Formula & Symmetry & Case & Functional & Result \\
\hline
Cu4 S4 Ti1 & No. 121 & - & r2SCAN+SOC & S$_{a}$ (undoped, 900 K) -40 μV/K; intrinsic S$_{cc}$(900 K) -470 μV/K \\
6H-perovskite Ba$_{3}$ZnSb$_{2}$O$_{9}$ & - & free holes & r2SCAN+SOC & peak τ-scaled power factor σS²/τ at 300 K 22 ×10¹⁰ W/(m K² s); peak τ-scaled power factor σS²/τ at 600 K 32 ×10¹⁰ W/(m K² s); peak τ-scaled power factor σS²/τ at 900 K 34 ×10¹⁰ W/(m K² s) \\
Mn1 Na1 Sb1 & No. 129 & - & DFT-r2SCAN & avg. on-site spring constant k of Na 25 N/m; avg. on-site spring constant k of Mn 85 N/m; avg. on-site spring constant k of Sb 99 N/m \\
defect chalcopyrite manganese thiogallate & - & - & DFT-r2SCAN & F$_{vib}$(50 K) 41 meV atom⁻¹; F$_{vib}$(100 K) 38 meV atom⁻¹; F$_{vib}$(200 K) 23 meV atom⁻¹; F$_{vib}$(298 K) -2 meV atom⁻¹; F$_{vib}$(600 K) -120 meV atom⁻¹; F$_{vib}$(1000 K) -335 meV atom⁻¹ \\
Ag2 Ge1 Mg1 Se4 & No. 82 & free holes & HSE06+SOC & S at carrier concentration 1e+18 cm⁻³ and T = 900 K 728 μV/K; S at carrier concentration 1e+19 cm⁻³ and T = 900 K 531 μV/K; S at carrier concentration 1e+20 cm⁻³ and T = 900 K 337 μV/K; S at carrier concentration 1e+21 cm⁻³ and T = 900 K 164 μV/K \\
Ba3 Mg1 O9 Sb2 & No. 164 & - & DFT-r2SCAN & F$_{vib}$(50 K) 57 meV atom⁻¹; F$_{vib}$(100 K) 55 meV atom⁻¹; F$_{vib}$(200 K) 45 meV atom⁻¹; F$_{vib}$(298 K) 25 meV atom⁻¹; F$_{vib}$(600 K) -71 meV atom⁻¹; F$_{vib}$(1000 K) -256 meV atom⁻¹ \\
Co1 O9 Sr3 Ti2 & No. 164 & - & r2SCAN+U & F$_{vib}$(50 K) 60 meV atom⁻¹; F$_{vib}$(100 K) 59 meV atom⁻¹; F$_{vib}$(200 K) 50 meV atom⁻¹; F$_{vib}$(298 K) 32 meV atom⁻¹; F$_{vib}$(600 K) -59 meV atom⁻¹; F$_{vib}$(1000 K) -235 meV atom⁻¹ \\
KH3F4 & R-3c & - & DFT-r2SCAN & static ε$_{r}$ 5.3 \\